Simulation summary

| formula | theory | shortest C-Mo distance (adsorbate C, surface Mo) [angstrom] | shortest O-Mo distance (adsorbate O, surface Mo) [angstrom] | longest carbon-carbon bond length in the adsorbate [angstrom] | d_C–H of the adsorbed species [angstrom] | d_C–O of the adsorbed species [angstrom] |
|---|---|---|---|---|---|---|
| CCHCH(O)CCC/Mo(110) | rev-vdW-DF2 | 2.03 | 2.13 | 1.53 | 1.10 | 1.45 |